PdCu6Sn (P-6m2) by r²SCAN => Pd 4d partial density of states at the Fermi level per eV per Pd atom 0.25, Cu 3d partial density of states at the Fermi level per eV per Cu atom 0.087, Sn 5s partial density of states at the Fermi level per eV per Sn atom 0.070, Sn 5p partial density of states at the Fermi level per eV per Sn atom 0.40